{"compound": "Z phase (NbCrN)", "system": "Hf_Nb, 1 out of 8", "method": "r²SCAN", "cell parameter a [Å]": 3.018, "lattice parameter c [Å]": 7.371, "average nearest-neighbor distance at the 5-coordinate dopant site [Å]": 2.193, "volumetric strain based on volume per atom [%]": 0.778}
{"compound": "CuTa₂O₆", "space_group": "P-1, triclinic", "system": "Ti_Ta, 1 out of 8", "method": "HISS", "remark": "not the ground state; doubtful", "theoretical largest energy gap near the Fermi level [eV]": 2.652, "expt.": "undoped CuTa2O6 (phase not stated): band gap = 2.4 eV (approximate)"}
{"compound": "Pt₂Ni₃Al₅", "space_group": "P4/mmm, tetragonal", "system": "(101) face, 5.8 Å thin film", "method": "BEEF-vdW", "remark": "doubtful: it includes the strain energy of another functional's geometry", "surface formation energy [J/m2]": 1.96}
{"compound": "ZrTi₃Nb₃", "space_group": "P2₁/m, monoclinic", "system": "(001) face, 14.6 Å thin film", "method": "HSE", "DOS near E_F (about ±0.2 eV) [states/eV per atom]": 0.935}
{"compound": "PdHg", "space_group": "P2₁3, cubic", "system": "(110) face, 11.0 Å thin film", "method": "MS-PBEl", "remark": "doubtful: it includes the strain energy of another functional's geometry", "surface formation energy [J/m2]": 0.74}
{"compound": "HfZrRuCo", "space_group": "F-43m, cubic", "method": "PET-OMat-S (machine-learned potential)", "remark": "without LO-TO splitting", "highest-frequency Γ mode without LO–TO splitting [cm^-1]": 191}
{"compound": "Pb₆SSe₂Te₃", "space_group": "P3m1, trigonal", "system": "Br_Se (site 2 of 2), 1 out of 8", "method": "GGA-PBEsol", "remark": "doubtful", "ΔE_sub [eV]": -0.30}
{"compound": "Ta₃NbSe₈", "space_group": "P-3m1, trigonal", "method": "vdW-DF-cx", "DOS near E_F (about ±0.4 eV) [states/eV per atom]": 0.524}
{"compound": "A15 Mo₃Ge", "system": "neutral V_Ge, Ge-rich environment, 32 atoms per supercell", "method": "PET-MAD-S 1.6 (machine-learned potential)", "ΔE_f [eV]": 3.25}
{"compound": "GeSi7", "space_group": "Pmn21", "system": "P substituting for Ge, 1 in 4", "method": "r²SCAN", "remark": "doubtful", "ΔE_sub [eV]": 0.28}
{"compound": "BaSr₂In₃", "space_group": "P4/mmm, tetragonal", "system": "(110) face, 8.6 Å thin film", "method": "r²SCAN", "mean nearest-neighbour (NN) spacing [Å]": 3.496, "film thickness measured between the outermost atomic centers [Å]": 6.060, "smallest interatomic separation [Å]": 3.408}
{"compound": "chalcopyrite ZnGeN₂", "method": "SOGGA", "hole conductivity effective mass (directional harmonic mean) [mₑ]": 0.406}
{"compound": "TiTa2V3C3", "space_group": "P3m1", "method": "r²SCAN", "DOS near E_F (about ±0.4 eV) [states/eV per atom]": 0.552}
{"compound": "CaMg2Ir", "space_group": "Cmcm", "system": "In substituting for Mg, 1 in 16", "method": "HSE", "ΔE_sub [eV]": -0.34}
{"compound": "MgGa₂Te₄", "space_group": "I-4, tetragonal", "system": "Br_Te, 1 out of 20", "method": "r²SCAN", "cell parameter a [Å]": 6.173, "lattice parameter c [Å]": 12.02, "average nearest-neighbor distance at the 3-coordinate dopant site [Å]": 2.756, "volumetric strain based on volume per atom [%]": 0.146}
{"compound": "Mg₅ZnO₆", "space_group": "P-4m2, tetragonal", "method": "HSE", "E_f [eV per atom]": -2.49}
{"compound": "Zr₂PS₂", "space_group": "R-3m, rhombohedral", "system": "C_S, 1 out of 14", "method": "rVV10", "ΔE_sub [eV]": 3.52}
{"compound": "Ti₂NiAl₃", "space_group": "P6₃/mmc, hexagonal", "system": "(10-10) face, 4.4 Å thin film", "method": "PBEsol+DMFT", "theoretical bandgap [eV]": 0.00}
{"compound": "V₂NAs", "space_group": "P6₃/mmc, hexagonal", "method": "r2SCAN+rVV10", "DOS near E_F (about ±0.2 eV) [states/eV per atom]": 0.769}
{"compound": "MgGeAsP", "space_group": "I212121", "method": "HSE", "theoretical bandgap [eV]": 2.02}
{"compound": "Ca4Zn2N2BiSb", "space_group": "I4/mmm", "method": "LDA (VWN)", "DOS near E_F (about ±0.4 eV) [states/eV per atom]": 0.130}
{"compound": "Fe₂Co₃Ni₄", "space_group": "C2/m, monoclinic", "system": "(100) face, 10.0 Å thin film", "method": "MEAM (force field)", "surface formation energy [J/m2]": 2.23}
{"compound": "Rb2Li4Ac2BiSb3", "space_group": "Cm", "method": "SevenNet-l3i5 (machine-learned potential)", "aggregate shear-wave velocity V_S [km/s]": 1.117, "Debye temperature Θ_D from the average sound velocity [K]": 115.4}
{"compound": "YHBrI", "space_group": "P6₃mc, hexagonal", "system": "S_Br, 1 out of 8", "method": "r2SCAN+D3(BJ)", "cell parameter a [Å]": 3.908, "lattice parameter c [Å]": 14.63, "average nearest-neighbor distance at the 6-coordinate dopant site [Å]": 2.760, "volumetric strain based on volume per atom [%]": -0.782}
{"compound": "Fe8Al2Si", "space_group": "C2/m", "method": "HISS", "net magnetic moment μ [μB per atom]": 1.89}
{"compound": "Nb3N2", "space_group": "R-3c", "system": "(10-11) surface, 4.3 Å film", "method": "r²SCAN", "work function φ [eV]": 3.21}
{"compound": "Ti₃WSi₈", "space_group": "C222, orthorhombic", "system": "In_Si (next to 9 Si, 4 Ti and 1 W), 1 out of 16", "method": "HSE", "remark": "doubtful: it includes the strain energy of another functional's geometry", "ΔE_sub [eV]": 1.78}
{"compound": "Mg3CdZn2S6", "space_group": "Cm", "system": "neutral Zn-on-Mg antisite (site 3 of 3), 36-atom cell, from the pure elements", "method": "GGA-PBEsol", "ΔE_f [eV]": 1.19}
{"compound": "Sr3PbCu2O4F4", "space_group": "Amm2", "method": "SevenNet-l3i5 (machine-learned potential)", "bulk modulus B [GPa]": 85}
{"compound": "MnRhCoZn", "space_group": "F-43m, cubic", "method": "LDA", "DOS near E_F (about ±0.2 eV) [states/eV per atom]": 1.029, "mean Fermi velocity ⟨v_F⟩ [10⁵ m/s]": 1.627, "spin polarization ratio near the Fermi energy [%]": 77.24, "largest on-site spin moment [μB]": 2.601}
{"compound": "Cu₂O", "space_group": "Cmcm, orthorhombic", "system": "(100) face, 11.0 Å thin film", "method": "r²SCAN", "ionisation energy [eV]": 5.29, "expt.": "Cu2O (Pn-3m): ionisation energy = 5.15 eV (photoemission threshold)"}
{"compound": "Au₅In₂Sb₂", "space_group": "P-3m1, trigonal", "system": "(0001) face, 13.6 Å thin film", "method": "GGA-PBEsol", "surface formation energy [J/m2]": 1.03}